DFT results

formula, symmetry, system, method, remark, result
HfSi, P63/mmc, "(11-20) slab, thickness t = 13.1 Å", GGA-PBEsol, -, D(E) averaged from about 0.2 eV below to about 0.2 eV above EF 0.401 states/eV per atom
WMnAs, P4/nmm, "(100) slab, thickness t = 9.4 Å", GGA-PBEsol, doubtful, D(E) averaged from about 0.2 eV below to about 0.2 eV above EF 1.022 states/eV per atom
CoRu, -, "thin (001)-oriented layer, thickness ≈ 12 Å, Mn substituted for the outermost Ru", GGA-PBEsol, -, D(E) averaged from about 0.2 eV below to about 0.2 eV above EF 1.406 states/eV per atom; degree of spin polarisation around EF -2.00 %; maximum local spin moment 3.006 μ_B
Mg3Bi, Pm-3m, "(111) slab, thickness t = 13.2 Å", GGA-PBEsol, doubtful, D(E) averaged from about 0.2 eV below to about 0.2 eV above EF 0.359 states/eV per atom
ZrTiSe3Te, Pm, "sheet, 1 layer", LDA, "doubtful: differences from other cells or methods may come from unequal k-meshes, smearings or other settings", D(E) averaged from about 0.2 eV below to about 0.2 eV above EF 0.254 states/eV per atom
TaW, Cmmm, "(010) slab, thickness t = 13.9 Å", GGA-PBE, -, D(E) averaged from about 0.2 eV below to about 0.2 eV above EF 0.850 states/eV per atom
η-AuSn4, Ccce, "(001) slab, thickness t = 6.6 Å", PW91, -, D(E) averaged from about 0.2 eV below to about 0.2 eV above EF 0.405 states/eV per atom
Ti3CN2, I4/mmm, -, GGA-PBEsol, -, D(E) averaged from about 0.2 eV below to about 0.2 eV above EF 0.345 states/eV per atom
TaNbCS, Imm2, -, GGA-PBE, -, D(E) averaged from about 0.2 eV below to about 0.2 eV above EF 0.168 states/eV per atom; average Fermi velocity 3.274 10⁵ m/s
PbBi, P4/mmm, "(110) slab, thickness t = 5.0 Å", GGA-PBEsol, -, D(E) averaged from about 0.2 eV below to about 0.2 eV above EF 0.471 states/eV per atom
CoNiB2, Pmn21, "(100) surface, 8.9 Å film", LDA, -, D(E) averaged from about 0.2 eV below to about 0.2 eV above EF 0.556 states/eV per atom
Au4NI, I-4m2, "(100) slab, thickness t = 14.4 Å", GGA-PBEsol, -, D(E) averaged from about 0.2 eV below to about 0.2 eV above EF 0.173 states/eV per atom
Ag2CuSn, Pmn21, "(100) slab, thickness t = 6.9 Å", r²SCAN, doubtful, D(E) averaged from about 0.2 eV below to about 0.2 eV above EF 0.312 states/eV per atom
CoAuIn4, R-3m, "(11-20) slab, thickness t = 6.8 Å", r²SCAN, -, D(E) averaged from about 0.2 eV below to about 0.2 eV above EF 0.650 states/eV per atom
L10 CoPt, P4/mmm, "(110) slab, thickness t = 5.7 Å", GGA-PBE, -, D(E) averaged from about 0.2 eV below to about 0.2 eV above EF 1.519 states/eV per atom; degree of spin polarisation around EF -71.97 %; maximum local spin moment 2.120 μ_B
V3GeN, Cmcm, "(110) slab, thickness t = 11.5 Å", GGA-PBEsol, -, D(E) averaged from about 0.2 eV below to about 0.2 eV above EF 0.830 states/eV per atom
Ta2Si, I4/mcm, "(101) slab, thickness t = 3.9 Å", GGA-PBE, -, D(E) averaged from about 0.2 eV below to about 0.2 eV above EF 0.820 states/eV per atom
MnFe2Co2, Immm, "(001) slab, thickness t = 12.3 Å", r²SCAN+rVV10, -, D(E) averaged from about 0.2 eV below to about 0.2 eV above EF 0.774 states/eV per atom; degree of spin polarisation around EF -51.96 %; maximum local spin moment 3.118 μ_B
WZrSi2, Pmc21, "(010) slab, thickness t = 20.0 Å", GGA-PBE, -, D(E) averaged from about 0.2 eV below to about 0.2 eV above EF 0.674 states/eV per atom
IrRu2NiGe2, P-4m2, "(001) slab, thickness t = 12.5 Å", GGA-PBE, -, D(E) averaged from about 0.2 eV below to about 0.2 eV above EF 1.487 states/eV per atom
Cu3Al2, C2/m, "(001) slab, thickness t = 4.2 Å", GGA-PBE, -, D(E) averaged from about 0.2 eV below to about 0.2 eV above EF 0.455 states/eV per atom
NbRh, -, "thin (110)-oriented layer, thickness ≈ 8 Å, Ir substituted for the outermost Rh", GGA-PBEsol, -, D(E) averaged from about 0.2 eV below to about 0.2 eV above EF 1.151 states/eV per atom
In2AsBi, P4mm, "two-dimensional (2D) nanosheet, 3-layer-thick film", LDA, -, D(E) averaged from about 0.2 eV below to about 0.2 eV above EF 0.309 states/eV per atom
BaFe2As2, -, "thin (101)-oriented layer, ca. 8 Å thick", LDA, doubtful, D(E) averaged from about 0.2 eV below to about 0.2 eV above EF 1.058 states/eV per atom